First-principles data

PBEsol (partly with r2SCAN force constants) + T-matrix and Boltzmann transport run on 4H-SiC (P6_3mc, #186), Na on the C site, 4H polytype, hexagonal C site, charge state +3, Na relaxed off-center, resembling a vacancy-interstitial pair, free-carrier scattering neglected, defect concentration 1×10²⁰ cm⁻³, directionally averaged (remark: the same calculation in r2SCAN missed its lab check on dopants that give free carriers; from a small supercell, whose images affect the defect strongly; rough, as a distortion around the defect is nearly unstable) finished: lattice thermal conductivity κL at room temperature in the mass-only approximation for defect scattering = 393 W m⁻¹ K⁻¹
r2SCAN + T-matrix and Boltzmann transport run on wurtzite AlN (P63mc), Se on N's site, charge +1, no free-carrier scattering, 1e20 defects/cm³ (remark: this method missed its lab check on dopants that give free carriers; the defect's scattering is probably a little low) finished: phonon thermal conductivity normal to the c-axis at room temperature = 133 W m⁻¹ K⁻¹, phonon thermal conductivity parallel to the c-axis at room temperature = 130 W m⁻¹ K⁻¹